{"compound": "LaRuIn", "space_group": "No. 189", "system": "(101̄0)-oriented surface, 6.4 Å film", "method": "r²SCAN+SOC", "near-Fermi-level density of states (DOS, window half-width ≈ 0.2 eV) [states/eV per atom]": 0.419}
{"compound": "Ba₂ScBiO₆", "space_group": "No. 148", "system": "substitutional chlorine on the oxygen site (Cl_{O}), 1 in 18", "method": "r2SCAN meta-GGA", "substitution energy [eV]": 1.93}
{"compound": "YAsTe", "space_group": "No. 129", "method": "DFT-LDA", "near-Fermi-level density of states (DOS, window half-width ≈ 0.4 eV) [states/eV per atom]": 0.335}
{"compound": "güggenite (MgCu₂O₃)", "system": "substitutional sodium on the copper site (Na_{Cu}), 25% Na", "method": "r2SCAN meta-GGA", "unit cell dimension a [Å]": 3.975, "b [Å]": 9.609, "cell parameter along the c axis [Å]": 3.161, "mean distance between the dopant and its 4 nearest neighbours [Å]": 2.252, "atomic volume change ΔΩ/Ω0 [%]": 0.991}
{"compound": "V4CrMn3", "space_group": "P4/mmm", "system": "(110) surface, 8.0 Å film", "method": "r2SCAN meta-GGA", "surface formation energy [J/m2]": 3.43}
{"compound": "TiTaGe", "space_group": "P31m", "system": "neutral Ta vacancy, 27-atom cell", "method": "HSE06 hybrid DFT", "near-Fermi-level density of states (DOS, window half-width ≈ 0.4 eV) [states/eV per atom]": 0.360}
{"compound": "orthorhombic MnNiGe", "space_group": "No. 62", "system": "(010)-oriented surface, 7.3 Å film", "method": "DFT-LDA", "work function Φ [eV]": 4.37}
{"compound": "Hf₅Fe₂Au", "space_group": "No. 140", "system": "substitutional zirconium on the hafnium site (Zr_{Hf}) (14-fold site), 1 in 20", "method": "rev-vdW-DF2", "remark": "doubtful: it includes the strain energy of another functional's geometry", "substitution energy [eV]": 0.18}